DFT results

1. cubic rocksalt (B1) Al₀.₈₃Sc₀.₁₇N with 12.5% yttrium substitution on the cation sublattice, stress-free, one quasi-random Al34Sc8Y6N48 cell: HSE06 on r²SCAN+rVV10 geometries (remark: the same calculation in r2SCAN+rVV10 missed its lab check) relative energy with respect to the wurtzite phase 230.2 meV per formula unit
2. amorphous InGaZnO_x (In/Ga/Zn molar ratio 4/1/1), O atom (neighbours In at 2.10 Å (which has 5 O), In at 2.20 Å (6 O), In at 2.24 Å (6 O), In at 2.25 Å (6 O); 2.66 Å from the defect) at interstitial H (charge -1; as H on metal; nearest metals Zn at 1.7 Å, In at 2.3 Å, In at 2.4 Å, In at 2.5 Å and In at 3.0 Å): HSE06 on r²SCAN geometries (remark: such values missed their lab check; a learned potential made the glass; usually not the lowest form at this charge; includes a lasting rearrangement of the glass) electric quadrupole coupling constant C_Q of the O-17 nucleus -2.52 MHz, electric-field-gradient (EFG) asymmetry η 0.32